Calculations on MgRhSb (F-43m) with DFT-r2SCAN yield an rms Fermi velocity of 7.87 10⁵ m/s, a plasma frequency for light polarized along a of 6.72 eV, a plasma frequency along the b axis of 6.72 eV and a c-axis plasma energy ħω_p of 6.72 eV.
With DFT-r2SCAN, we obtain for WGe2 (P6222) an rms Fermi velocity of 2.69 10⁵ m/s, a plasma frequency for light polarized along a of 1.72 eV, a plasma frequency along the b axis of 1.72 eV and a c-axis plasma energy ħω_p of 1.31 eV.
Calculations on L12 YAl3 (Pm-3m) with DFT-r2SCAN yield an rms Fermi velocity of 10.05 10⁵ m/s.
With DFT-r2SCAN, we obtain for Sc2AlB2 (Cmmm) an rms Fermi velocity of 5.45 10⁵ m/s, a plasma frequency for light polarized along a of 4.92 eV, a plasma frequency along the b axis of 3.28 eV and a c-axis plasma energy ħω_p of 3.31 eV.
With DFT-r2SCAN, we obtain for LaYMg6 (R-3m) an rms Fermi velocity of 5.76 10⁵ m/s, a plasma frequency for light polarized along a of 3.86 eV, a plasma frequency along the b axis of 3.86 eV and a c-axis plasma energy ħω_p of 4.05 eV.
With DFT-r2SCAN, we obtain for Nb4Re2N (Fd-3m) an rms Fermi velocity of 1.98 10⁵ m/s, a plasma frequency for light polarized along a of 2.59 eV, a plasma frequency along the b axis of 2.59 eV and a c-axis plasma energy ħω_p of 2.59 eV.
With DFT-r2SCAN, we obtain for NaTc3As2 (C2/m) an rms Fermi velocity of 4.02 10⁵ m/s, a plasma frequency for light polarized along a of 3.26 eV, a plasma frequency along the b axis of 4.37 eV and a c-axis plasma energy ħω_p of 1.68 eV.
With DFT-r2SCAN, we obtain for Sc5MgAl4 (P4/mmm) an rms Fermi velocity of 3.77 10⁵ m/s, a plasma frequency for light polarized along a of 3.32 eV, a plasma frequency along the b axis of 3.32 eV and a c-axis plasma energy ħω_p of 2.29 eV.
With DFT-r2SCAN, we obtain for A15 Mo3Al an rms Fermi velocity of 4.95 10⁵ m/s, a plasma frequency for light polarized along a of 4.20 eV, a plasma frequency along the b axis of 4.20 eV and a c-axis plasma energy ħω_p of 4.20 eV.
Calculations on Ir2Si3 (P63/mmc) with DFT-r2SCAN yield an rms Fermi velocity of 8.25 10⁵ m/s, a plasma frequency for light polarized along a of 6.48 eV, a plasma frequency along the b axis of 6.48 eV and a c-axis plasma energy ħω_p of 4.34 eV.
With DFT-r2SCAN, we obtain for ZrRu6P4 (P-6m2) an rms Fermi velocity of 3.33 10⁵ m/s, a plasma frequency for light polarized along a of 2.16 eV, a plasma frequency along the b axis of 2.16 eV and a c-axis plasma energy ħω_p of 3.92 eV.
Calculations on Co5Ga (P-62m) with DFT-r2SCAN yield an rms Fermi velocity of 5.34 10⁵ m/s, a plasma frequency for light polarized along a of 5.45 eV, a plasma frequency along the b axis of 5.45 eV and a c-axis plasma energy ħω_p of 5.76 eV.
Calculations on Ti3NbC4 (Pm-3m) with DFT-r2SCAN yield an rms Fermi velocity of 6.64 10⁵ m/s, a plasma frequency for light polarized along a of 5.03 eV, a plasma frequency along the b axis of 5.03 eV and a c-axis plasma energy ħω_p of 5.03 eV.
With DFT-r2SCAN, we obtain for MAX-phase Mo2GaC an rms Fermi velocity of 5.06 10⁵ m/s, a plasma frequency for light polarized along a of 5.85 eV, a plasma frequency along the b axis of 5.85 eV and a c-axis plasma energy ħω_p of 3.82 eV.
With DFT-r2SCAN, we obtain for Sc2Ni3 (Cmce) an rms Fermi velocity of 2.59 10⁵ m/s, a plasma frequency for light polarized along a of 2.58 eV, a plasma frequency along the b axis of 2.72 eV and a c-axis plasma energy ħω_p of 2.59 eV.
With DFT-r2SCAN, we obtain for Heusler Pd2ZrIn an rms Fermi velocity of 4.51 10⁵ m/s, a plasma frequency for light polarized along a of 4.42 eV, a plasma frequency along the b axis of 4.42 eV and a c-axis plasma energy ħω_p of 4.42 eV.
With DFT-r2SCAN, we obtain for LaNiAl6 (P4/mmm) an rms Fermi velocity of 7.85 10⁵ m/s, a plasma frequency for light polarized along a of 4.50 eV, a plasma frequency along the b axis of 4.50 eV and a c-axis plasma energy ħω_p of 3.55 eV.
Calculations on Ti3Re (Fm-3m) with DFT-r2SCAN yield an rms Fermi velocity of 4.61 10⁵ m/s, a plasma frequency for light polarized along a of 6.10 eV, a plasma frequency along the b axis of 6.10 eV and a c-axis plasma energy ħω_p of 6.10 eV.
Calculations on ZrAuGa (P-6m2) with DFT-r2SCAN yield an rms Fermi velocity of 3.21 10⁵ m/s, a plasma frequency for light polarized along a of 2.42 eV, a plasma frequency along the b axis of 2.42 eV and a c-axis plasma energy ħω_p of 1.92 eV.
Calculations on Nb4SiC3 MAX phase with DFT-r2SCAN yield an rms Fermi velocity of 4.50 10⁵ m/s, a plasma frequency for light polarized along a of 3.76 eV, a plasma frequency along the b axis of 3.76 eV and a c-axis plasma energy ħω_p of 5.08 eV.
Calculations on Y5Ge2Sb2 (Cmce) with DFT-r2SCAN yield an rms Fermi velocity of 2.09 10⁵ m/s, a plasma frequency for light polarized along a of 1.48 eV, a plasma frequency along the b axis of 1.95 eV and a c-axis plasma energy ħω_p of 1.95 eV.
Calculations on PdTe2 (P-3m1) with DFT-r2SCAN yield an rms Fermi velocity of 7.82 10⁵ m/s, a plasma frequency for light polarized along a of 5.76 eV, a plasma frequency along the b axis of 5.76 eV and a c-axis plasma energy ħω_p of 5.26 eV.
Calculations on Ti3C2 MXene (P63/mmc) with DFT-r2SCAN yield an rms Fermi velocity of 3.73 10⁵ m/s, a plasma frequency for light polarized along a of 3.15 eV, a plasma frequency along the b axis of 3.15 eV and a c-axis plasma energy ħω_p of 2.04 eV.
Calculations on ZnAl3 (Pm-3m) with DFT-r2SCAN yield an rms Fermi velocity of 15.95 10⁵ m/s, a plasma frequency for light polarized along a of 12.17 eV, a plasma frequency along the b axis of 12.17 eV and a c-axis plasma energy ħω_p of 12.17 eV.